| crystal | space group | method | calculated DD-RSH-CAM Eg(min. direct) − Eg(fundamental) [eV] |
|---|---|---|---|
| CsIO4 | I41/a | DD-RSH-CAM with spin-orbit coupling | 0.02 |
| ordered RbK2Sb0.5P0.5 | R-3m | DD-RSH-CAM with spin-orbit coupling | 0.00 |
| NaTl2InF6 | Fm-3m | DD-RSH-CAM with spin-orbit coupling | 0.00 |
| KAlSi3O8 | Cm | DD-RSH-CAM | 0.03 |
| Si2O3(SO4) | P41212 | DD-RSH-CAM | 0.00 |
| Li2BaGeSe4 | I-42m | DD-RSH-CAM with spin-orbit coupling | 0.00 |
| K2TlCl3 | Cmcm | DD-RSH-CAM with spin-orbit coupling | 0.00 |
| Tl2InBr3 | Amm2 | DD-RSH-CAM with spin-orbit coupling | 0.04 |